We ran PBE on rhombohedral H₂TaNbO₆ in R32 (remark: doubtful: it includes the strain energy of another functional's geometry) and found that its enthalpy of formation is -1.94 eV per atom.

When tetragonal InSbTe₂ in I4/mcm is calculated with PBEsol, the enthalpy of formation is 0.00 eV per atom.

When tetragonal SrCdF₄ in P4/mmm is calculated with PBEsol, the enthalpy of formation is -3.02 eV per atom.

We ran PBEsol on orthorhombic TaTi₃Si₄ in Pmmm and found that its enthalpy of formation is -0.54 eV per atom.